| compound | space group | system | method | remark | result |
|---|---|---|---|---|---|
| Cu3Mo | Fm-3m | - | LDA | - | DOS near E_F (about ±0.2 eV) 0.769 states/eV per atom; average electron speed at the Fermi level 2.591 10⁵ m/s |
| LuN4Zr3 | Pm-3m | - | LAK | - | DOS near E_F (about ±0.2 eV) 0.279 states/eV per atom |
| GaHfIr | F-43m | same cell size and shape as HfIrSn | LDA | - | DOS near E_F (about ±0.2 eV) 1.675 states/eV per atom; average electron speed at the Fermi level 2.150 10⁵ m/s |
| CoSi | Pnma | (001) biaxial strain, ε = -2.4% | r²SCAN | - | DOS near E_F (about ±0.2 eV) 0.396 states/eV per atom; strain energy 15.46 meV per atom; ⟨σ_∥⟩ (tension positive) -9.494 GPa |
| GeMo2Sn3 | Fmm2 | same cell size and shape as Mo2Sn3Pb | PBEsol | - | DOS near E_F (about ±0.2 eV) 0.489 states/eV per atom |
| AlZn3 | Pm-3m | same cell size and shape as AlPd3 | HSE06 | - | DOS near E_F (about ±0.2 eV) 0.233 states/eV per atom; average electron speed at the Fermi level 15.57 10⁵ m/s |
| VZr | P4/nmm | - | SOGGA | - | DOS near E_F (about ±0.2 eV) 1.150 states/eV per atom; average electron speed at the Fermi level 2.950 10⁵ m/s |
| CuMoPt2 | P4/mmm | - | LDA | - | DOS near E_F (about ±0.2 eV) 0.507 states/eV per atom; average electron speed at the Fermi level 5.472 10⁵ m/s |
| F6FeV | R-3 | +2% biaxial strain in (0001), no Poisson relaxation | MS-PBEl | - | DOS near E_F (about ±0.2 eV) 0.610 states/eV per atom; spin polarization around the Fermi energy -100 %; largest on-site spin moment 4.075 μB |
| BeCdHP | P3m1 | - | WC | - | DOS near E_F (about ±0.2 eV) 0.166 states/eV per atom; average electron speed at the Fermi level 4.643 10⁵ m/s |
| B6V2W | P6/mmm | - | WC | - | DOS near E_F (about ±0.2 eV) 0.445 states/eV per atom |
| Mn2Sb2Sr | P-3m1 | - | AM05 | not the ground state | DOS near E_F (about ±0.2 eV) 1.272 states/eV per atom; spin polarization around the Fermi energy -54.33 %; largest on-site spin moment 3.201 μB |
| Ni2P | I4/mcm | at 8 GPa | r2SCAN-L | doubtful: it relaxed to a cell whose proportions differ from the given one's by over 8% | DOS near E_F (about ±0.2 eV) 0.548 states/eV per atom |
| Mg7Sb | P-6m2 | - | HSE06 | - | DOS near E_F (about ±0.2 eV) 0.303 states/eV per atom |
| AgHfZr | P4/nmm | - | HISS+SOC | - | DOS near E_F (about ±0.2 eV) 0.832 states/eV per atom |
| SeV | P6_3/mmc | -2% strain applied along the [0001] axis | WC | not the ground state | DOS near E_F (about ±0.2 eV) 0.920 states/eV per atom; average electron speed at the Fermi level 2.419 10⁵ m/s; spin polarization around the Fermi energy 57.28 %; largest on-site spin moment 2.189 μB |
| Al3BN2P2 | P3m1 | - | PBEsol | - | DOS near E_F (about ±0.2 eV) 0.131 states/eV per atom |
| Mo4NbTa | Cmmm | applied [100]–[001] shear of +3% | PBEsol | - | DOS near E_F (about ±0.2 eV) 0.447 states/eV per atom; strain energy 6.796 meV per atom; shear stress τ 4.488 GPa |
| SrAu | R-3m | - | vdW-DF3-opt2 | - | DOS near E_F (about ±0.2 eV) 0.518 states/eV per atom; average electron speed at the Fermi level 5.779 10⁵ m/s |
| C11b PdTi2 | - | -2.25% strain along [100], no Poisson relaxation | r2SCAN+SOC | - | DOS near E_F (about ±0.2 eV) 0.588 states/eV per atom; average electron speed at the Fermi level 4.390 10⁵ m/s; strain energy 6.452 meV per atom; uniaxial stress σ (positive in tension) -5.853 GPa |
| TiVMoCo | F-43m | - | LDA | - | DOS near E_F (about ±0.2 eV) 0.651 states/eV per atom; average electron speed at the Fermi level 2.535 10⁵ m/s |
| WC-type TeZr | - | (10-10) biaxial strain, ε = +2.4% | mBEEF | - | DOS near E_F (about ±0.2 eV) 0.124 states/eV per atom; strain energy 13.80 meV per atom; ⟨σ_∥⟩ (tension positive) 4.016 GPa |
| In4SbSn | P4mm | - | r²SCAN | - | DOS near E_F (about ±0.2 eV) 0.453 states/eV per atom; direction-averaged ω_p 6.423 eV; intraband plasma frequency ω_p (E ∥ ab) 6.921 eV; free-carrier plasma energy in the c direction 5.289 eV; orientationally averaged ρλ figure of merit 11.97 10⁻¹⁶ Ω m²; bulk resistivity × MFP, basal plane 10.66 10⁻¹⁶ Ω m² |
| A15 GeV3 | Pm-3n | -2.4% strain applied along the [110] axis | r2SCAN+rVV10 | - | DOS near E_F (about ±0.2 eV) 1.304 states/eV per atom; strain energy 3.232 meV per atom; uniaxial stress σ (positive in tension) -3.611 GPa |
| IrRu7 | Fmm2 | - | TPSS | - | DOS near E_F (about ±0.2 eV) 0.782 states/eV per atom |
| SeTeY2 | R3m | +0.75% strain applied along the [11-20] axis | r2SCAN+SOC | - | DOS near E_F (about ±0.2 eV) 0.179 states/eV per atom |
| AgAu6Li | Cmmm | +1.5% strain applied along the [010] axis | r²SCAN | - | DOS near E_F (about ±0.2 eV) 0.266 states/eV per atom; strain energy 0.656 meV per atom; uniaxial stress σ (positive in tension) 0.692 GPa |
| Co2YZn | R3m | - | WC | - | DOS near E_F (about ±0.2 eV) 1.027 states/eV per atom; average electron speed at the Fermi level 2.286 10⁵ m/s; spin polarization around the Fermi energy -35.65 %; largest on-site spin moment 1.229 μB |
| HgSnZn2Te4 | C2/m | - | LDA | - | DOS near E_F (about ±0.2 eV) 0.261 states/eV per atom |
| C4CrHfSi2 | P3m1 | same cell size and shape as HfMoSi2C4 | PBEsol | - | DOS near E_F (about ±0.2 eV) 0.232 states/eV per atom; spin polarization around the Fermi energy 12.22 %; largest on-site spin moment 1.573 μB |
| GeIn2Ni3 | P6/mmm | -2.4% biaxial strain in (11-20), no Poisson relaxation | TM | - | DOS near E_F (about ±0.2 eV) 0.526 states/eV per atom |
| Ti3CuAl2 | P3m1 | - | LDA (VWN) | - | DOS near E_F (about ±0.2 eV) 0.988 states/eV per atom |